- threefold-coordinated Si atom with one dangling bond and three O neighbours, near the interface between SiO<sub>2</sub> and Si(110), 4.3 Å into the amorphous SiO2 from interface 2, total charge 0, reaction: Si-H + H2O → Si-OH + H2: HISS + transition-state theory with a kT/h prefactor (remark: one path at one site in one model; may include a change elsewhere in the stack; not checked against measurements) base-10 logarithm of the reverse rate constant (s⁻¹) including zero-point energy at 125 °C -16.6, base-10 logarithm of the reverse rate constant (s⁻¹) including zero-point energy at 400 °C -4.3
- amorphous In-Ga-Zn oxide (In:Ga:Zn = 1:1:2), O atom (bonded to 4 Zn; 3.77 Å from the defect) at an O vacancy holding one H (charge -1; as H on metal; the missing O was bonded to 2 In and 2 Zn; nearest metals Zn at 1.9 Å, In at 2.1 Å, Zn at 2.7 Å, In at 3.0 Å and Ga at 3.2 Å): r²SCAN (remark: not checked against measurements; a learned potential made the glass; metals trap two of the electrons, and in HSE06 such forms are almost never as stable as charge +1; without the cell's charged background, about 0.2 eV higher per unit of positive charge; with the core hole its sign may differ) O 1s XPS binding energy shift (initial-state approximation) referenced to the mean of all O sites in the defect-free film 0.29 eV, initial-state O 1s core-level shift (CLS) from the same atom's binding energy in the pristine structure 0.02 eV